Fe$_{5}$V$_{4}$Ta (space group #123) / r²SCAN / interband ε$_{2}$ at 3 eV: 23 / interband ε$_{2}$ at 5 eV: 9.9
Ag5SF5 (space group C2/m) / r²SCAN / interband ε$_{2}$ at 0.5 eV: 9.3 / interband ε$_{2}$ at 0.75 eV: 3.1 / interband ε$_{2}$ at 1 eV: 4.8 / interband ε$_{2}$ at 1.25 eV: 7.1 / interband ε$_{2}$ at 1.5 eV: 6.4 / interband ε$_{2}$ at 2 eV: 6.1
3R-Nb$_{2}$CS$_{2}$ / r2SCAN+rVV10 / interband ε$_{2}$ at 0.5 eV: 46 / interband ε$_{2}$ at 0.75 eV: 20 / interband ε$_{2}$ at 1 eV: 6.5 / interband ε$_{2}$ at 1.25 eV: 4.5 / interband ε$_{2}$ at 1.5 eV: 4.0 / interband ε$_{2}$ at 2 eV: 5.6
Ga1 N2 Pd1 Ti6 (space group Fm3̄m, cubic) / r²SCAN / interband ε$_{2}$ at 0.5 eV: 48 / interband ε$_{2}$ at 0.75 eV: 35 / interband ε$_{2}$ at 1 eV: 24 / interband ε$_{2}$ at 1.25 eV: 21 / interband ε$_{2}$ at 1.5 eV: 22 / interband ε$_{2}$ at 2 eV: 27
Sc4HfIn5 (space group P4/mmm) / r²SCAN / interband ε$_{2}$ at 3 eV: 15 / interband ε$_{2}$ at 5 eV: 11
TaBSe (space group R-3m) / r2SCAN+rVV10 / interband ε$_{2}$ at 0.5 eV: 21 / interband ε$_{2}$ at 0.75 eV: 17 / interband ε$_{2}$ at 1 eV: 16 / interband ε$_{2}$ at 1.25 eV: 13 / interband ε$_{2}$ at 1.5 eV: 11 / interband ε$_{2}$ at 2 eV: 11
CaCu5-type Ir$_{5}$Th / r²SCAN / interband ε$_{2}$ at 3 eV: 16 / interband ε$_{2}$ at 5 eV: 10
Ga$_{2}$NiMn (space group #123) / r²SCAN / interband ε$_{2}$ at 0.5 eV: 33 / interband ε$_{2}$ at 0.75 eV: 24 / interband ε$_{2}$ at 1 eV: 20 / interband ε$_{2}$ at 1.25 eV: 16 / interband ε$_{2}$ at 1.5 eV: 15 / interband ε$_{2}$ at 2 eV: 16
SnInCo (space group #216) / r²SCAN / interband ε$_{2}$ at 0.5 eV: 98 / interband ε$_{2}$ at 0.75 eV: 36 / interband ε$_{2}$ at 1 eV: 28 / interband ε$_{2}$ at 1.25 eV: 30 / interband ε$_{2}$ at 1.5 eV: 25 / interband ε$_{2}$ at 2 eV: 18
NiPd4AlAs (space group P4/mmm) / r²SCAN / interband ε$_{2}$ at 3 eV: 11 / interband ε$_{2}$ at 5 eV: 5.8
In$_{5}$MgCa$_{4}$ (space group #123) / r²SCAN / interband ε$_{2}$ at 0.5 eV: 71 / interband ε$_{2}$ at 0.75 eV: 33 / interband ε$_{2}$ at 1 eV: 25 / interband ε$_{2}$ at 1.25 eV: 21 / interband ε$_{2}$ at 1.5 eV: 20 / interband ε$_{2}$ at 2 eV: 10
RuNbB (space group #51) / r²SCAN / interband ε$_{2}$ at 0.5 eV: 43 / interband ε$_{2}$ at 0.75 eV: 27 / interband ε$_{2}$ at 1 eV: 23 / interband ε$_{2}$ at 1.25 eV: 26 / interband ε$_{2}$ at 1.5 eV: 30 / interband ε$_{2}$ at 2 eV: 34
L12 MgAg3 (space group Pm-3m) / r²SCAN / interband ε$_{2}$ at 3 eV: 5.7 / interband ε$_{2}$ at 5 eV: 3.4
HfZr6Al (space group P4/mmm) / r²SCAN / interband ε$_{2}$ at 0.5 eV: 97 / interband ε$_{2}$ at 0.75 eV: 72 / interband ε$_{2}$ at 1 eV: 50 / interband ε$_{2}$ at 1.25 eV: 35 / interband ε$_{2}$ at 1.5 eV: 32 / interband ε$_{2}$ at 2 eV: 23
InY$_{3}$B (space group #221) / r²SCAN / interband ε$_{2}$ at 0.5 eV: 29 / interband ε$_{2}$ at 0.75 eV: 18 / interband ε$_{2}$ at 1 eV: 21 / interband ε$_{2}$ at 1.25 eV: 16 / interband ε$_{2}$ at 1.5 eV: 15 / interband ε$_{2}$ at 2 eV: 9.6
LaZnAsN (space group P63mc) / r²SCAN / interband ε$_{2}$ at 0.5 eV: 38 / interband ε$_{2}$ at 0.75 eV: 15 / interband ε$_{2}$ at 1 eV: 9.1 / interband ε$_{2}$ at 1.25 eV: 13 / interband ε$_{2}$ at 1.5 eV: 11 / interband ε$_{2}$ at 2 eV: 2.8
Ga$_{2}$Cu$_{3}$La$_{2}$ (space group #12) / r²SCAN / interband ε$_{2}$ at 3 eV: 8.6 / interband ε$_{2}$ at 5 eV: 7.8
Ni8N (space group Fm-3m) / r²SCAN / interband ε$_{2}$ at 3 eV: 11 / interband ε$_{2}$ at 5 eV: 7.5
AuY$_{8}$Ge$_{3}$Te$_{4}$ (space group #166) / r2SCAN+rVV10 / interband ε$_{2}$ at 3 eV: 9.0 / interband ε$_{2}$ at 5 eV: 9.2
Mo₂TeSeS₂ (space group P3m1) / r2SCAN+rVV10 / interband ε$_{2}$ at 0.5 eV: 0.02 / interband ε$_{2}$ at 0.75 eV: 0.07 / interband ε$_{2}$ at 1 eV: 1.3 / interband ε$_{2}$ at 1.25 eV: 3.3 / interband ε$_{2}$ at 1.5 eV: 4.9 / interband ε$_{2}$ at 2 eV: 8.9
Hg$_{2}$H$_{3}$S$_{2}$ (space group #1) / r2SCAN+rVV10 / interband ε$_{2}$ at 3 eV: 4.7 / interband ε$_{2}$ at 5 eV: 4.9
Bi$_{3}$Pd$_{4}$Ba$_{2}$As (space group #115) / r2SCAN+rVV10 / interband ε$_{2}$ at 3 eV: 8.9 / interband ε$_{2}$ at 5 eV: 7.0
Ca3Al2Ge2 (space group Immm) / r²SCAN / interband ε$_{2}$ at 0.5 eV: 1.5 / interband ε$_{2}$ at 0.75 eV: 6.3 / interband ε$_{2}$ at 1 eV: 10 / interband ε$_{2}$ at 1.25 eV: 11 / interband ε$_{2}$ at 1.5 eV: 8.4 / interband ε$_{2}$ at 2 eV: 16
YCu4P3 (space group P4/nmm) / r²SCAN / interband ε$_{2}$ at 0.5 eV: 11 / interband ε$_{2}$ at 0.75 eV: 5.1 / interband ε$_{2}$ at 1 eV: 6.6 / interband ε$_{2}$ at 1.25 eV: 14 / interband ε$_{2}$ at 1.5 eV: 23 / interband ε$_{2}$ at 2 eV: 18
L21 GaTaFe$_{2}$ / r²SCAN / interband ε$_{2}$ at 3 eV: 22 / interband ε$_{2}$ at 5 eV: 11
Cu$_{3}$PdLa$_{2}$ (space group #69) / r²SCAN / interband ε$_{2}$ at 0.5 eV: 42 / interband ε$_{2}$ at 0.75 eV: 43 / interband ε$_{2}$ at 1 eV: 43 / interband ε$_{2}$ at 1.25 eV: 34 / interband ε$_{2}$ at 1.5 eV: 18 / interband ε$_{2}$ at 2 eV: 7.5
Hf$_{4}$C$_{2}$TeS (space group #187) / r²SCAN / interband ε$_{2}$ at 3 eV: 9.1 / interband ε$_{2}$ at 5 eV: 9.0
Pd$_{2}$SrAs$_{2}$ (space group #129) / r²SCAN / interband ε$_{2}$ at 0.5 eV: 76 / interband ε$_{2}$ at 0.75 eV: 47 / interband ε$_{2}$ at 1 eV: 32 / interband ε$_{2}$ at 1.25 eV: 30 / interband ε$_{2}$ at 1.5 eV: 17 / interband ε$_{2}$ at 2 eV: 8.0
ZrV2Ru3 (space group P4/mmm) / r²SCAN / interband ε$_{2}$ at 3 eV: 30 / interband ε$_{2}$ at 5 eV: 13
Au$_{2}$RuLa$_{8}$ (space group #12) / r²SCAN / interband ε$_{2}$ at 3 eV: 9.9 / interband ε$_{2}$ at 5 eV: 6.5
Ba2Pt3AgGa4 (space group P-4m2) / r²SCAN / interband ε$_{2}$ at 0.5 eV: 80 / interband ε$_{2}$ at 0.75 eV: 51 / interband ε$_{2}$ at 1 eV: 32 / interband ε$_{2}$ at 1.25 eV: 25 / interband ε$_{2}$ at 1.5 eV: 22 / interband ε$_{2}$ at 2 eV: 16
AgPd$_{2}$Cr (space group #123) / r²SCAN / interband ε$_{2}$ at 0.5 eV: 85 / interband ε$_{2}$ at 0.75 eV: 43 / interband ε$_{2}$ at 1 eV: 24 / interband ε$_{2}$ at 1.25 eV: 23 / interband ε$_{2}$ at 1.5 eV: 20 / interband ε$_{2}$ at 2 eV: 14